compound	case	functional	remark	co-adsorption energy of both molecules before reaction (negative if bound) [eV]	reaction energy (from the separated reactants to the separated products) [eV]	reaction energy (from the separated reactants to the adsorbed products, before desorption) [eV]
β-Si3N4(0001) with 6.0 F and 6.0 NH per nm²	etch step (*N)2(*NH)SiF + HF(g) + H2O(g) → (*N)(*NH)SiF2 + *NH + H2O(g) (HF breaking the Si-N back bond (to *N), with H2O as the proton's relay), 1.50 nm² cell	HSE06-D3(BJ)//r2SCAN+rVV10 with a CCSD(T) cluster correction	not checked against measurements	-0.82	0.18	-0.21